Simulation summary

1. titanium tin tantalum selenide TiSnTaSe6, sheet: r2SCAN (remark: doubtful) work function 5.55 eV
2. Ge (germanium), sheet: WC work function 4.81 eV
3. C (carbon), sheet, under an in-plane biaxial strain of -1.2%: LDA (remark: doubtful) work function 4.49 eV
4. TaWSe4, sheet, +2.25% biaxial strain in its plane: r2SCAN work function 5.49 eV
5. niobium molybdenum selenide NbMoSe4, sheet: r2SCAN work function 5.66 eV
6. FeS (iron(II) sulfide), sheet, in-plane uniaxial ε = +1.5%, ⊥ shortest lattice translation: LDA work function 5.06 eV
7. ordered ReS1.5Se0.5, sheet, cell parameters taken from W2S3Se: r2SCAN+rVV10 (remark: doubtful: the cells may differ in a second way, such as a distortion that only some of them made, so their differences needn't come from the stated change) work function 4.78 eV
8. WReO6, sheet, -1% biaxial strain in its plane: PBEsol (remark: doubtful) work function 6.67 eV